DFT results

## monoclinic hafnium oxide in P21/c, no. 14, Al_Hf-Ti_Hf, charge 0, spin 1/2, about C1 symmetry, nucleus: Al with 6 O at 1.85 to 2.10 Å, part of the defect, 2.1 Å from the atom with the most spin
DD-PBE0 on HSE06 geometries results
remark: a lower, rearranged state exists; the isotropic part lacks core polarization
a_iso(²⁷Al): -14.9 MHz
²⁷Al anisotropic hyperfine constant b (A∥ = a + 2b): 0.85 MHz

## an N dangling bond (backed by two Si) with added F near the interface of Si3N4 on the polar faces of GaN, 5.4 Å into the amorphous Si3N4 from interface 1, the Ga face, (0001), of GaN against Si3N4
hybrid DFT (HSE06) results
remark: one site in one model; shallow levels aren't counted; a lower structure may be missing; the passivant doesn't stay bonded at the defect; the defect moves or rebonds away from this site; a nearby site is lower; a lower state of another sort isn't counted
energetically favoured charge state with E_F at the top of the GaN valence band: 0.00 e
lowest-energy charge state with the Fermi level at the GaN CBM: -2 e

## formation of [Cr(C2H3N3)2(H2O)4]³⁺ from [Cr(C2H3N3)(H2O)5]³⁺ and C2H3N3 in water with loss of H2O, ligand, in any protonation state: 1,2,4-triazole
ωB97M-V/SMD//B3LYP-D4 with 12 explicit outer waters results
remark: this method missed its lab check; the method's mean absolute error on like measurements is 2.5 log units
lg K for complex formation at 25 °C: 1.8
ΔG°_rxn(25 °C): -10.2 kJ/mol

## interstitial H atom near the interface of an Al2O3 layer on Si(001), 0.8 Å into amorphous Al2O3 from interface 2 (lower Si(001)/Al2O3 interface), bonded to 1 O at charge +1 and to 1 Si at charge -1
hybrid DFT (HSE06) results
remark: one site in one model; one charge is only metastable; the defect moves or rebonds away from this site; its depth differs with its charge; this method missed its lab check
thermodynamic transition level ε(0/-1) relative to the Si valence band maximum: -0.83 eV
E_c − E(0/-1), Si: 1.96 eV
(0/-1) charge transition level above the VBM of amorphous Al2O3: 2.53 eV
E_C − E_t (0/-1, a-Al2O3): 2.91 eV

## the reaction Si(CH3)2(N(CH3)2)* → Si(CH3)(N(CH3)2)* + CH3* on W(110)
rev-vdW-DF2 results
silicon-carbon distance in the activated complex (bond being broken): 2.36 Å
absolute value of the transition-state imaginary frequency, frozen slab: 228 cm⁻¹
net charge on the adsorbate at the saddle point (Bader partitioning): -0.45 e
ΔE_ZPE‡ for the forward reaction: -0.05 eV

## HfZrO4 (HZO) in Pc, no. 7, Ga_Hf-Ga_Hf, spin-1/2 center of approximate C1 symmetry in the -1 charge state, polar o-phase, Hf and Zr ordered on alternate (001) planes
PBEsol on HSE06 geometries results
remark: this charge is never the stable one
total net spin on gallium atoms: -0.01 electrons
total net spin on hafnium atoms: 0.00 electrons
total net spin on oxygen atoms: 1.01 electrons
total net spin on zirconium atoms: -0.01 electrons

## monolayer GaSe-type AlSe on a polar monolayer of CuInP2Se6, √3×√3 on 1×1 cells, rotated by 30°, the polar layer strained to fit, the polar layer's dipole towards GaSe-type AlSe, which lies on its side with the Cu
rev-vdW-DF2 with spin-orbit coupling results
remark: not checked against measurements
E_V − E_vac(top) at Γ in the supercell's folded Brillouin zone: -5.598 eV
layer-projected weight of the valence band maximum (VBM) on layer 1 from the bottom: 100 %
layer-projected weight of the valence band maximum (VBM) on layer 2 from the bottom: 0.00 %
conduction band minimum at the supercell Γ point relative to the vacuum level above: -4.702 eV
fraction of the CBM state localized on layer 1 from the bottom: 94 %
fraction of the CBM state localized on layer 2 from the bottom: 6 %

## the reaction SiHCl3* → SiCl3* + H* on Si-terminated IrSi(011) (axes b < a < c) precovered with 19.1 Ir per nm², 1.57 nm² cell
harmonic transition-state theory on r2SCAN+rVV10//rev-vdW-DF2 results
remark: the same calculation in rev-vdW-DF2 missed its lab check on clean surfaces' barriers; the surface itself rearranges; it may split as it lands; may be too fast, as any rise to the separated fragments isn't counted; further bonds break past the saddle
decadic logarithm of the forward rate coefficient in s⁻¹ at 200 °C: 9.5
decadic logarithm of the forward rate coefficient in s⁻¹ at 300 °C: 10.0
decadic logarithm of the forward rate coefficient in s⁻¹ at 400 °C: 10.4

## SiH3SiH2SiH2–H bond-breaking step Si3H8* → SiH3SiH2SiH2* + H* on Si-terminated CoSi2(111) with 0.7 iPr-dad nm⁻² preadsorbed, 1.49 nm² cell, iPr-dad: 1,4-diisopropyl-1,4-diazabutadiene
r2SCAN+rVV10//rev-vdW-DF2 results
remark: the same calculation in rev-vdW-DF2 missed its lab check on clean surfaces' barriers; the clean surface's cell may differ in width; the clean surface's value is doubtful
transition-state energy relative to that on the clean surface, both referenced to the gas phase: 0.04 eV

## 4H-SiC in P63mc, vanadium (V, which isn't a vacancy) on Si's site next to a vacancy of Si, 4H polytype, charge -2, spin 1/2, on the hexagonal site of Si and the quasi-cubic site of Si, about C1 symmetry, nucleus: C with 3 Si at 1.79 to 1.81 Å, 3.31 Å from the atom with the most spin
PBEsol on HSE06 geometries results
remark: the ground state is unsure
¹³C isotropic hyperfine parameter a_iso: 61.6 MHz
axial component b of the carbon-13 hyperfine tensor (A∥ = a + 2b): 21.9 MHz
site spin magnetisation (Voronoi-cell integration): 0.250 electrons

## diamond cubic silicon in Fd-3m, no. 227, Pt_Si-S_Si, charge -1, spin 1/2, about Cs symmetry, nucleus: Si with 4 Si at 2.36 to 2.37 Å, 3.83 Å from the atom with the most spin, mean of 2 alike
DD-PBE0 on HSE06 geometries results
remark: this charge is never the stable one; the isotropic part lacks core polarization
A_iso(²⁹Si): -39.8 MHz
silicon-29 dipolar hyperfine coupling constant (A∥ − A_iso)/2: -3.69 MHz

## amorphous Ga-Zn oxide (Ga:Zn = 1:5), H atom (of a hydroxyl; nearest O at 1.003 and 1.69 Å; its O has Zn at 1.92 Å (which has 4 O), Zn at 2.08 Å (5 O), Zn at 2.09 Å (4 O)) at interstitial H (charge +1; as a hydroxyl; nearest metals Zn at 2.5 Å, Zn at 2.6 Å, Zn at 2.6 Å, Zn at 2.7 Å and Zn at 2.7 Å)
HSE06 on r2SCAN geometries results
remark: such values missed their lab check, which had only other elements; a learned potential made the glass; includes a lasting rearrangement of the glass
²H quadrupolar coupling constant (C_Q): 0.187 MHz
EFG tensor asymmetry: 0.03